First-principles data

## HZO (space group Pc), point defect Au(Hf), polar orthorhombic phase, Hf and Zr in alternate (001) planes, charge -1
DFT (r2SCAN) results
atoms-in-molecules (AIM) charge of one zirconium atom 3.3 Å from the defect's center: 2.65 e
atoms-in-molecules (AIM) charge of one zirconium atom 3.4 Å from the defect's center: 2.67 e
⟨q_Bader⟩ over 2 Zr atoms at 3.5 Å from the defect centre: 2.66 e
atoms-in-molecules (AIM) charge of one oxygen atom 3.6 Å from the defect's center: -1.32 e
⟨q_Bader⟩ over 2 Hf atoms at 3.6 Å from the defect centre: 2.65 e
atoms-in-molecules (AIM) charge of one hafnium atom 3.7 Å from the defect's center: 2.65 e